DD-PBE0 on HSE06 geometries gives the phosphorus-hydrogen pair (P_{N}–H_{i}) in wurtzite GaN (charge 0, spin 1/2, about Cs symmetry, nucleus: Ga with 3 N at 1.93 to 1.94 Å and 1 P at 2.27 Å, 3.95 Å from the atom with the most spin) (remark: this charge is never the stable one; the isotropic part lacks core polarization) an isotropic hyperfine parameter a(⁶⁹Ga) of 668 MHz and an axial hyperfine coupling constant b of ⁶⁹Ga (with A∥ = a + 2b) of 47.3 MHz.